Q: What does HSE06 give for the (100) face of LaSeCl in Pnma (outermost layer Se, subsurface Cl, from the bulk band edges)?
A: The E_vac − E_VBM is 7.06 eV.

Task: estimate the r²SCAN+rVV10 result for the (010) face of cesium europium tribromide (CsEuBr3) in Pnma (outermost layer half a plane of CsBr, subsurface Br).
Answer: γ_surf 0.38 J m-2

Q: What does HSE06 give for the C–Ga complex (C(Al)–Ga(Al)) in sapphire (aluminum(III) oxide) (remark: C_Al–Ga_Al(-1) has rearranged away from the named sites)?
A: The metastable transition level ε(0/-) measured from the VBM is 4.77 eV, the metastable transition level ε(0/-) measured down from the CBM is 3.34 eV, the metastable transition level ε(-/2-) measured from the VBM is 6.39 eV and the metastable transition level ε(-/2-) measured down from the CBM is 1.71 eV.

Q: What does r²SCAN+rVV10 give for the (10-1) face of C4H6CdClN3O3S in P-1 (outermost layer O (out of OH), subsurface H (out of HS), S (out of HS), CO2H, H (out of OH) and C)?
A: The γ_surf is 0.31 J m-2.

Task: estimate the r²SCAN+rVV10 with HSE06 band edges result for substitutional Mg on the Cu site in kesterite Cu2ZnGeTe4 (2c site (0, 0.5, 0.25)).
Answer: transition level ε(+/0) measured from the VBM 0.53 eV and transition level ε(+/0) measured down from the CBM 0.01 eV

Q: What does r2SCAN give for the (10-11) face of Y2Rh3Pt in R-3m (outermost layer half a plane of Rh, subsurface Y)?
A: The surface relaxation Δz of the outer Rh atoms (relative to the slab center, outward positive) is -0.05 Å.

Task: estimate the r²SCAN with HSE06 band edges result for a vanadium self-interstitial in divanadium pentoxide (V2O5) in Cc (at the allowed chemical potentials that minimize its formation energy).
Answer: E_form at the VBM (q = +5) -10.04 eV and E_form at the VBM (q = +3) -6.41 eV

Q: What does r²SCAN+rVV10 give for UNI in P4/nmm?
A: The theoretical band gap of the monolayer is 0.00 eV and the theoretical monolayer band gap in one spin channel is 2.95 eV.